{"formula": "Cu3AsSe4", "sg": "I-42m", "case": "Cd substituting for Cu (site 1 of 2), 6.67% Cd", "xc": "r2SCAN meta-GGA", "remark": "doubtful: the average over energy may be far from the value at the Fermi level itself, and can even change the other way", "density of states within about 0.4 eV of the Fermi level [states/eV per atom]": 0.337}
{"formula": "ScAg2Zn", "sg": "No. 99", "case": "(110) slab, 7.0 Å slab", "xc": "r2SCAN+D3(BJ)", "work function [eV]": 3.83}
{"formula": "YNiCu", "sg": "No. 51", "case": "neutral Y-on-Cu antisite defect (Y_Cu), periodic cell with 24 atoms", "xc": "DFT-LDA", "density of states within about 0.4 eV of the Fermi level [states/eV per atom]": 0.701}
{"formula": "LaNiGe3", "sg": "No. 107", "case": "(100) slab, 4.4 Å slab", "xc": "DFT-LDA", "work function [eV]": 4.39}
{"formula": "Ba2Ta15O32", "sg": "No. 148", "xc": "r2SCAN meta-GGA", "calculated band gap [eV]": 0.00}
{"formula": "Mn2PdNi3", "sg": "P2/m", "xc": "DFT (PBEsol)", "remark": "doubtful: it relaxed to a cell whose proportions differ from the given one's by over 8%", "density of states within about 0.4 eV of the Fermi level [states/eV per atom]": 0.995, "spin polarisation near the Fermi level [%]": 30.33, "largest spin moment on one atom [μB]": 3.312}
{"formula": "Y2IrPd3Ga4", "sg": "No. 115", "case": "neutral vacancy on the Pd sublattice (V_Pd) (4-fold site), 30-atom supercell, elemental reference states", "xc": "r2SCAN meta-GGA", "defect formation energy [eV]": 1.52}
{"formula": "CaSiO3-walstromite", "case": "Bi substituting for Ca (Bi_Ca) (site 1 of 3), 1/6 substitution", "xc": "r2SCAN-L", "calculated widest gap near the Fermi level [eV]": 2.798, "calculated gap between filled and empty levels [eV]": 1.290}